Task: estimate the hybrid DFT (HSE06) result for CsK2Ag3Sb2 (space group R-3m) (on the lattice of RbK2Ag3Sb2).
Answer: calculated band gap 1.59 eV

Task: estimate the hybrid DFT (HSE06) result for TaCdAg (space group P4/nmm).
Answer: calculated band gap 0.00 eV

Task: estimate the TASK result for KLi5F6 (space group C2/m).
Answer: calculated band gap 11.59 eV

Task: estimate the WC result for Ti2MoAlC2 (space group P3m1).
Answer: calculated band gap 0.00 eV

Task: estimate the GW (G₀W₀@HSE06) result for ScTaO4 (space group I41md) (on the lattice of IrTaO4).
Answer: calculated band gap 5.46 eV

Task: estimate the HSE12s result for Cr4PtGaS8 (space group F-43m) (remark: doubtful: the run may have ended in a false, metastable or unconverged electronic or spin state).
Answer: calculated band gap 0.00 eV

Q: What does rVV10 give for Ga7AlS8 (space group P3m1) (+0.5% uniaxial strain along [11-20])?
A: The calculated band gap is 1.16 eV.

Task: estimate the hybrid DFT (HSE06) result for Ti6GaSi (space group P-6m2).
Answer: calculated band gap 0.00 eV